{"compound": "Cd3HgZn2Te6", "space_group": "P3m1, No. 156", "system": "at a pressure of 4.5 GPa", "method": "SCAN", "average electron effective mass [mₑ]": 0.07}